Simulation summary

## the gas-phase ion-pair formation e⁻ + GeH2Cl2 → GeHCl2⁺ + H⁻ + e⁻
ωB97M-V//ωB97X-D3(BJ) results
remark: not checked against measurements
thermochemical threshold at 0 K: 10.78 eV

## the gas-phase ion-pair formation e⁻ + CrOBr → CrO⁺ + Br⁻ + e⁻
PBE0-D3(BJ)//ωB97X-D3(BJ) results
remark: not checked against measurements
thermochemical threshold at 0 K: 8.62 eV

## the gas-phase dissociative ionization e⁻ + ZrCl4(thf) → ZrCl3(thf)⁺ + Cl + 2 e⁻, thf: tetrahydrofuran
ωB97M-V//ωB97X-D3(BJ) results
remark: not checked against measurements
thermochemical threshold at 0 K: 10.52 eV

## gas-phase dipolar dissociation e⁻ + TiCl(NH$_{3}$) → TiCl⁻ + NH$_{3}$⁺ + e⁻
CCSD(T)//ωB97X-D3(BJ) results
remark: not checked against measurements; a ground state's spin is unsure
thermochemical threshold at 0 K: 9.93 eV

## gas-phase dissociative ionization e⁻ + InMe2(SMe) → InMe2⁺ + SMe + 2 e⁻
CCSD(T)//ωB97X-D3(BJ) results
remark: not checked against measurements
thermochemical threshold at 0 K: 9.02 eV

## the gas-phase dissociative electron attachment e⁻ + HfMe(NMe2)2 → Hf(NMe2)2⁻ + CH3
ωB97M-V//ωB97X-D3(BJ) results
remark: not checked against measurements
thermochemical threshold at 0 K: 3.01 eV

## SbBr⁺ + Cl + 2e⁻ channel in electron ionization of gaseous SbClBr
B2GP-PLYP-D3(BJ)//ωB97X-D3(BJ) results
remark: not checked against measurements
thermochemical threshold at 0 K: 11.32 eV

## gas-phase DEA channel Co(SiH$_{3}$)(CO)$_{2}$ + e⁻ → Co(SiH$_{3}$)(CO)⁻ + CO
r2SCAN-D4//ωB97X-D3(BJ) results
remark: not checked against measurements; a ground state's spin is unsure
thermochemical threshold at 0 K: -0.48 eV

## gas-phase dissociative electron attachment e⁻ + PMe2(OSiMe3) → PMe2 + OSiMe3⁻
B2GP-PLYP-D3(BJ)//ωB97X-D3(BJ) results
remark: not checked against measurements
thermochemical threshold at 0 K: 1.35 eV

## reaction NH$_{2}$Cl(g) + e⁻ → NH$_{2}$⁺(g) + Cl⁻(g) + e⁻
CCSD(T)//ωB97X-D3(BJ) results
remark: not checked against measurements
thermochemical threshold at 0 K: 10.12 eV

## the gas-phase dissociative electron attachment e⁻ + RhOF2 → RhF2⁻ + O
r2SCAN-D4//ωB97X-D3(BJ) results
remark: not checked against measurements
thermochemical threshold at 0 K: 1.24 eV

## the gas-phase dissociative ionization e⁻ + WO → W⁺ + O + 2 e⁻
ωB97M-V//ωB97X-D3(BJ) results
remark: not checked against measurements; includes a large, rough spin-orbit shift; a ground state's spin is unsure
thermochemical threshold at 0 K: 14.89 eV

## the gas-phase dissociative ionization e⁻ + S(O)H2 → S(O)H⁺ + H + 2 e⁻
ωB97M-V//ωB97X-D3(BJ) results
remark: not checked against measurements
thermochemical threshold at 0 K: 12.34 eV

## reaction GeCl$_{2}$(NH$_{2}$)$_{2}$(g) + e⁻ → GeCl(NH$_{2}$)$_{2}$⁺(g) + Cl⁻(g) + e⁻
ωB97M-V//ωB97X-D3(BJ) results
remark: not checked against measurements
thermochemical threshold at 0 K: 7.34 eV

## gas-phase dissociative ionization e⁻ + Hf(OiPr)3 → Hf(OiPr)2 + OiPr⁺ (rearranged) + 2 e⁻
PBE0-D3(BJ)//ωB97X-D3(BJ) results
remark: not checked against measurements
thermochemical threshold at 0 K: 10.59 eV

## gas-phase dissociative ionization e⁻ + SiMeF → SiF⁺ + CH3 + 2 e⁻
CCSD(T)//ωB97X-D3(BJ) results
remark: not checked against measurements
thermochemical threshold at 0 K: 10.56 eV

## gas-phase DEA channel Fe(CO)$_{5}$ + e⁻ → Fe(CO)$_{4}$⁻ + CO
B2GP-PLYP-D3(BJ)//ωB97X-D3(BJ) results
remark: not checked against measurements; the double hybrid and the other functionals disagree; spin-contaminated
thermochemical threshold at 0 K: 1.29 eV

## gas-phase DEA reaction Si(SiCl$_{3}$)Cl$_{2}$ + e⁻ → Si(SiCl$_{3}$)Cl⁻ + Cl
PBE0-D3(BJ)//ωB97X-D3(BJ) results
remark: not checked against measurements
thermochemical threshold at 0 K: 1.17 eV

## gas-phase negative ion formation via e⁻ + HfCl$_{3}$(NH$_{2}$) → HfCl$_{2}$(NH$_{2}$) + Cl⁻
CCSD(T)//ωB97X-D3(BJ) results
remark: not checked against measurements
thermochemical threshold at 0 K: 1.72 eV

## gas-phase DEA reaction Hf(O)H$_{2}$ + e⁻ → HfH$_{2}$⁻ + O
r2SCAN-D4//ωB97X-D3(BJ) results
remark: not checked against measurements
thermochemical threshold at 0 K: 7.39 eV

## reaction WO$_{2}$H(g) + e⁻ → W(O)H⁺(g) + O⁻(g) + e⁻
r2SCAN-D4//ωB97X-D3(BJ) results
remark: not checked against measurements
thermochemical threshold at 0 K: 14.01 eV

## gas-phase DEA reaction RhClBr + e⁻ → RhBr⁻ + Cl
ωB97M-V//ωB97X-D3(BJ) results
remark: not checked against measurements
thermochemical threshold at 0 K: 1.39 eV

## AlHF⁺ + Cl + 2e⁻ channel in electron ionization of gaseous AlHFCl
r2SCAN-D4//ωB97X-D3(BJ) results
remark: not checked against measurements
thermochemical threshold at 0 K: 12.92 eV

## gas-phase electron-impact dissociative ionization CO(OH)$_{2}$ + e⁻ → H⁺ + HOCO$_{2}$ + 2e⁻, parent molecule: carbonic acid
B2GP-PLYP-D3(BJ)//ωB97X-D3(BJ) results
remark: this method's mean absolute error is over its lab check's limit
thermochemical threshold at 0 K: 18.30 eV

## NbF$_{2}$Cl$_{2}$⁺ + Cl + 2e⁻ channel in electron ionization of gaseous NbF$_{2}$Cl$_{3}$
r2SCAN-D4//ωB97X-D3(BJ) results
remark: not checked against measurements
thermochemical threshold at 0 K: 11.32 eV

## gas-phase dissociative electron attachment e⁻ + BH2Me → BHMe⁻ + H
r2SCAN-D4//ωB97X-D3(BJ) results
remark: not checked against measurements
thermochemical threshold at 0 K: 4.40 eV

## gas-phase Rh(SiH$_{3}$)(CO)$_{2}$⁺ production via e⁻ + Rh(SiH$_{3}$)(CO)$_{3}$ → Rh(SiH$_{3}$)(CO)$_{2}$⁺ + CO + 2e⁻
r2SCAN-D4//ωB97X-D3(BJ) results
remark: not checked against measurements
thermochemical threshold at 0 K: 9.57 eV

## gas-phase YCl$_{3}$⁺ production via e⁻ + YCl$_{3}$(OH$_{2}$) → YCl$_{3}$⁺ + H$_{2}$O + 2e⁻
ωB97M-V//ωB97X-D3(BJ) results
remark: not checked against measurements
thermochemical threshold at 0 K: 11.79 eV

## the gas-phase ion-pair formation e⁻ + SiHF3 → SiF3⁺ + H⁻ + e⁻
PBE0-D3(BJ)//ωB97X-D3(BJ) results
remark: not checked against measurements
thermochemical threshold at 0 K: 12.70 eV

## formation of the OH⁺ fragment ion via e⁻ + Sn(OH) → Sn + OH⁺ + 2e⁻ in the gas phase
PBE0-D3(BJ)//ωB97X-D3(BJ) results
remark: not checked against measurements; an atom's spin-orbit lowering may be too small
thermochemical threshold at 0 K: 16.59 eV

## the gas-phase ion-pair formation e⁻ + Ga(acac)2 → Ga(acac)⁺ + acac⁻ + e⁻, acac: acetylacetonato
B2GP-PLYP-D3(BJ)//ωB97X-D3(BJ) results
remark: not checked against measurements
thermochemical threshold at 0 K: 7.11 eV

## gas-phase dissociative ionization e⁻ + Al(CH2Ph)Cl2 → Al(CH2Ph)Cl + Cl⁺ + 2 e⁻
r2SCAN-D4//ωB97X-D3(BJ) results
remark: not checked against measurements
thermochemical threshold at 0 K: 18.01 eV